Simulation summary

compound	case	theory	remark	result
(101)-oriented alpha-cristobalite SiO2 with a silanol number of 4.9 OH/nm2 (all single silanols)	reaction O-Ti(OEt)3* + H → O-Ti(OEt)2* + EtOH (ligand's removal by a hydrogen atom; following O-H* + Ti(OEt)4 → O-Ti(OEt)3* + EtOH; the grafted Ti is bonded to one O of the surface), lateral cell size 1.63 nm²	r2SCAN+rVV10	-	saddle-point distance R(H···O) of the bond formed in the reaction 1.43 Å; saddle-point distance R(Ti···O) of the bond broken in the reaction 1.95 Å; lower bound for the imaginary frequency ν‡ at the saddle point 816 cm⁻¹
amorphous InGaZnO4 with a surface OH density of 6.9 nm⁻²	reaction O-H* + Sn(OMe)4 → O-Sn(OMe)3* + MeOH (first ligand exchange), lateral cell size 1.16 nm²	r2SCAN+rVV10	one patch of a glass that a learned potential made	saddle-point distance R(H···O) of the bond formed in the reaction 1.42 Å; saddle-point distance R(Sn···O) of the bond formed in the reaction 2.11 Å; saddle-point distance R(O···H) of the bond broken in the reaction 1.06 Å; saddle-point distance R(Sn···O) of the bond broken in the reaction 2.07 Å; lower bound for the imaginary frequency ν‡ at the saddle point 660 cm⁻¹
β-Si3N4(0001) terminated with 6.0 NH2 and 6.0 NH groups per nm²	reaction N-H* + SiHMe(OEt)2 → N-SiHMe(OEt)* + EtOH (first ligand exchange), lateral cell size 1.50 nm²	r2SCAN+rVV10	-	saddle-point distance R(H···O) of the bond formed in the reaction 1.43 Å; saddle-point distance R(Si···N) of the bond formed in the reaction 1.83 Å; saddle-point distance R(N···H) of the bond broken in the reaction 1.12 Å; saddle-point distance R(Si···O) of the bond broken in the reaction 2.53 Å; lower bound for the imaginary frequency ν‡ at the saddle point 204 cm⁻¹